Calculated properties

When an adlayer of CH3O on Al-terminated θ-CuAl2(001) (1.46 nm² cell) is calculated with rev-vdW-DF2 (remark: not checked against measurements), the average formation energy ΔE<sub>form</sub> per adsorbed species at 0.7 adsorbates/nm², with gaseous CH<sub>4</sub>, H<sub>2</sub>O and H<sub>2</sub> as references is -0.45 eV and the average formation energy ΔE<sub>form</sub> per adsorbed species at 2.7 adsorbates/nm², with gaseous CH<sub>4</sub>, H<sub>2</sub>O and H<sub>2</sub> as references is -0.36 eV.
When an O atom (bonded to 2 In and 1 Ga at 1.86 to 2.11 Å) in a-InGaZnO<sub>4</sub> (low density, 4.75 g/cc) (defect-free quenched configuration #3) is calculated with HSE06 on r2SCAN geometries (remark: such values missed their lab check; a learned potential made the glass), the ¹⁷O quadrupole coupling C_Q (eQV_zz/h) is 5.26 MHz.